{"formula": "Mo₂S₈TiZr", "sg": "Cm, #8", "xc": "HSE12", "remark": "doubtful: it includes the strain energy of another functional's geometry", "ΔE_mix vs. Pm TiMoS₄ and Pm ZrMoS₄ [meV per atom]": 7.121}